[DD-PBE0 on HSE06 geometries] rutile SnO2, Bi incorporated on the Sn sublattice, charge 0, spin 1/2, about D2h symmetry, nucleus: Sn with 6 O at 2.06 to 2.07 Å, 4.75 Å from the atom with the most spin, mean of 4 alike: N↑ − N↓ in the atom's Voronoi cell = 0.001 electrons
[DFT-HSE06] ordered In0.5Al0.5P [P-4m2], Ag incorporated on the In sublattice: zero-phonon line for electron capture in charge state -1 = 1.25 eV, reorganization energy for electron capture by the q = -1 defect = 0.17 eV, mean energy of the phonons coupled to electron capture by a center of charge -1 = 37 meV, lower bound to the Huang-Rhys S factor for electron capture at a centre in charge state -1 = 4.6, classical CC-diagram barrier to nonradiative electron trapping by a defect of charge -1 = 1.74 eV, luminescence peak if a centre of charge -1 captures an electron radiatively = 1.09 eV
[ωB97X-D3(BJ)] gaseous V(NtBu)H3⁻, doublet, anion of: (tert-butylimido)trihydridovanadium: V–N distance = 1.648 angstrom, shortest central atom–ligand distance d(V–H) = 1.680 angstrom, longest centre–ligand distance r_max(V–H) = 1.752 angstrom, minimum H-V-H angle = 103 °, largest hydrogen–vanadium–hydrogen bond angle = 119 °, narrowest H–V–N angle = 97 °
[BEEF-vdW on rescaled rev-vdW-DF2 geometries] Ta substituting for one Si atom in the outermost layer of the Si/Ti-terminated C54-TiSi2(131) surface, lattice constants ordered a < b < c (remark: the same calculation in rev-vdW-DF2 missed its lab check on pure metals): E_f(Ta_Si) with respect to solid Ta and Si = 1.78 eV, segregation energy relative to the equivalent site 4.6 Å below the surface (negative if this site is favored) = 0.21 eV